Simulation summary

HfPtS₂Se₂, 2D sheet, +3.2% equibiaxial in-plane strain by PBE0@PBE -> calculated smallest direct gap 2.527 eV
Ru₂TiAl₃ (Pmmm) by DFT-LDA -> volume 13.8 Å³/atom
Ta₃GeSi₅ (Cm) by PET-OMat-S (machine-learned potential) -> volume 15.0 Å³/atom
Y₃CrCu₅ (R-3) by GGA-PBE -> magnetic moment 0.41 μB/atom